Simulation summary

Formula & Space group & Functional & Exciton binding energy (lowest direct state) [eV] & Photon energy of the first optically allowed exciton resonance [eV] & 589 nm refractive index with excitonic contributions included & expt. \\
\hline
hexagonal BeO & P6$_3$/m, #176 & HSE06+BSE & 0.802 & 7.510 & 1.684 & BeO (wurtzite, P63mc): exciton binding energy 175 meV, refractive index 1.73 (at 589 nm, 293 K) \\